Calculated properties

ordered TiGe<sub>0.5</sub>Si<sub>1.5</sub> (110) surface (Pmm2, no. 25), thickness t = 9.0 Å
functional: rev-vdW-DF2
remark: doubtful
DOS within ~0.2 eV of E<sub>F</sub>: 0.660 states/eV per atom

VNbCSn (11-20) surface (P-6m2, no. 187), thickness t = 4.7 Å
functional: SevenNet-l3i5 (machine-learned potential)
surface energy σ: 1.85 J m⁻²

Hf<sub>2</sub>NbGa (110) surface (P4/mmm, no. 123), thickness t = 4.9 Å
functional: HSE
calculated band gap: 0.00 eV

YRh<sub>2</sub>Sn (100) surface (I4/mmm, no. 139), thickness t = 8.9 Å
functional: HSE
DOS within ~0.2 eV of E<sub>F</sub>: 0.247 states/eV per atom

Nb3Br8 (P-3m1), sheet, 1 layer
functional: rVV10
DOS within ~0.2 eV of E<sub>F</sub>: 0.508 states/eV per atom

YPdAs (11-20) surface (P6<sub>3</sub>mc, no. 186), thickness t = 8.6 Å
functional: r²SCAN
surface energy σ: 1.25 J m⁻²

L10 VIr, Mo dopant on an Ir site (Mo<sub>Ir</sub>), substituted fraction x = 1/16
functional: PET-OMat-S (machine-learned potential)
substitutional energy: 1.35 eV

LaY2In (I-4m2), (100) surface, 4.8 Å film
functional: r²SCAN
average nearest-neighbor distance ⟨d<sub>NN</sub>⟩: 3.225 Å
vertical distance between the film's topmost and bottommost nuclei: 3.087 Å
shortest interatomic distance d<sub>min</sub>: 3.101 Å

Ta<sub>5</sub>Rh<sub>4</sub>Pt (P4/mmm, no. 123)
functional: MACE-MPA-0 (machine-learned potential)
VRH shear modulus G: 78.39 GPa
VRH Young's modulus: 212.0 GPa
second-order elastic constant C<sub>11</sub>: 372.9 GPa
second-order elastic constant C<sub>12</sub>: 157.9 GPa
second-order elastic constant C<sub>13</sub>: 172.2 GPa
second-order elastic constant C<sub>33</sub>: 404.4 GPa

Ta<sub>3</sub>W<sub>5</sub>C<sub>3</sub>N<sub>5</sub> (Pm, no. 6), neutral N vacancy (V<sub>N</sub>) (site 2 of 5), calculated in a cell of 32 atoms
functional: GGA-PBEsol
DOS within ~0.4 eV of E<sub>F</sub>: 0.422 states/eV per atom

calcium silicon nitride (CaSiN<sub>2</sub>) (I-42d, no. 122), (110) slab, thickness t = 5.5 Å
functional: MS1
CBM depth below vacuum: 1.51 eV

MgTaRuCo (F-43m), Ir substituting for Co, 1 in 8
functional: PET-OMat-S (machine-learned potential)
substitutional energy: -1.07 eV

cubic perovskite SrFeO3 (Pm-3m), Ir substituting for Sr, 1 in 8
functional: r²SCAN
atomic volume change ΔΩ/Ω<sub>0</sub>: 2.443 %

Nb<sub>6</sub>SnWS<sub>16</sub> (Pm, no. 6)
functional: r²SCAN+D3(BJ)
remark: doubtful: it includes the strain energy of another functional's geometry
E<sub>form</sub>: -1.04 eV per atom

Cd<sub>5</sub>S<sub>2</sub>Se<sub>2</sub>Te (010) surface (Cm, no. 8), thickness t = 6.4 Å
functional: HSE
average nearest-neighbor distance ⟨d<sub>NN</sub>⟩: 2.558 Å
vertical distance between the film's topmost and bottommost nuclei: 5.003 Å
shortest interatomic distance d<sub>min</sub>: 2.470 Å

TaNb<sub>2</sub>Mo<sub>3</sub> (110) surface (Amm2, no. 38), thickness t = 7.8 Å
functional: optB88-vdW
DOS within ~0.2 eV of E<sub>F</sub>: 0.890 states/eV per atom